First-principles data

C16H13NO (space group P-1, no. 2) by r2SCAN+rVV10 → V/N 9.1 Å³/atom